Calculated properties

formula & symmetry & system & method & remark & result \\
\hline
In3Tl3AlAs7 & R3m & - & MACE-MPA-0 (machine-learned potential) & without LO-TO splitting & top zone-centre optical mode 306 cm-1 \\
In3Al2AsSb4 & R3m & - & HSE12 & - & volume 31.1 Å3/atom \\
InGa2B2Bi5 & R3m & in the unit cell of InGa2B2Sb5 & PET-MAD-S 1.6 (machine-learned potential) & without LO-TO splitting & top zone-centre optical mode 517 cm-1 \\
MgHg4Se2Te3 & R3m & - & r²SCAN & - & ΔHf -0.37 eV/atom \\
fluorite-type PtAl2 & - & - & SevenNet-l3i5 (machine-learned potential) & without LO-TO splitting & top zone-centre optical mode 237 cm-1 \\
KRhSe2 & R3m & +1.5% biaxial strain in the (0001) plane & rev-vdW-DF2 & - & softest optical mode frequency at q = 0 (negative if unstable) 100.6 cm-1 \\
Te & P3121 & -1% uniaxial strain parallel to [0001] & HSE06 & - & softest optical mode frequency at q = 0 (negative if unstable) 82.66 cm-1 \\
TiNbSi2As2 & P4mm & - & r²SCAN & - & softest optical mode frequency at q = 0 (negative if unstable) 115.8 cm-1 \\